First-principles data

Compound  Symmetry  Functional  Remark  Bulk modulus [GPa]
Co2Ir  P-6m2  PET-OMat-S (machine-learned potential)  not the ground state  196
Mg₅Pd  P4/mmm  HSE06 hybrid DFT  -  44
ordered Hf₀.₅Zr₁.₅Au  P4mm  DFT (PBEsol)  -  135
Mo₇Ir  I4/mmm  DFT (PBEsol)  -  288
Sr₂LaSbO₆  C2/m  MACE-MPA-0 (machine-learned potential)  -  113
Sc2ZnSi2  P4/mbm  MACE-MPA-0 (machine-learned potential)  -  87
Sr6HfO8  Fm-3m  DFT (PBEsol)  -  93
MgZn₃S₂SeTe  Pm  PET-OMat-S (machine-learned potential)  -  53
Au₃VTe₄  P-43m  DFT (PBEsol)  -  29
AlSiCN  P3m1  DFT (PBEsol)  -  210
ordered GaTe₀.₅Se₀.₅  P-6m2  optPBE-vdW  -  24
Ga2AlAs3  Cmc21  DFT (PBEsol)  -  70
TiVP  P-62m  DFT (PBEsol)  -  200
Ga3BNAs3  Amm2  PET-MAD-S 1.6 (machine-learned potential)  -  94
Bi₂ScAlO₆  R3  DFT (PBEsol)  -  121
CaLa₂Se₃  P-3m1  PET-OMat-S (machine-learned potential)  -  58
Nb₂RuMo₄  R3m  DFT (PBEsol)  -  258
Sc₂SnSb  R-3m  HSE06 hybrid DFT  -  67
In₄Co₄BiSb₃  P-43m  DFT (PBEsol)  -  102
BaSrSn  F-43m  r2SCAN meta-GGA  -  24
WCu2Al  P4mm  EAM (force field)  -  110
Mg₄CuSi  I422  DFT (PBEsol)  -  60
KAg₂Sb  Fm-3m  AM05  -  45
Mo2RhCu  P4/mmm  PET-OMAD-S (machine-learned potential)  -  239
stannite Ag₂ZnGeS₄  -  MACE-MPA-0 (machine-learned potential)  -  57
Cu3AsTe2Se2  C2  MACE-MPA-0 (machine-learned potential)  -  46
Sr₂Bi₂Se₇  Imma  SevenNet-0 (machine-learned potential)  -  36
Sc₄GaAl₃N₈  R3m  DFT (PBEsol)  -  228
HfFe4Pd  F-43m  DFT (PBEsol)  -  196
Au₂SbAsS₄  P1  DFT (PBEsol)  -  22
NaAcPb₂Se₄  I4/mmm  DFT (PBEsol)  -  48
AgSn₂Sb₃  Cc  PET-OMat-S (machine-learned potential)  -  37